Calculated properties

TMS-functionalized α-cristobalite SiO<sub>2</sub>(101) with 2.4 O-TMS and 2.4 OH per nm², O atom (in O2S; bonded to S, and to Si of the surface) of reacted SO2 (turned into CH3O2S (with CH3 from the slab, on Si)), surface concentration Γ = 0.61 nm⁻² by r2SCAN+rVV10 (remark: one of several forms of this termination; other products may be lower) → oxygen–sulfur bond length 1.63 Å, bond length between adsorbate O and surface Si 1.68 Å, z coordinate relative to the highest non-hydrogen atom of the slab without adsorbate -0.9 Å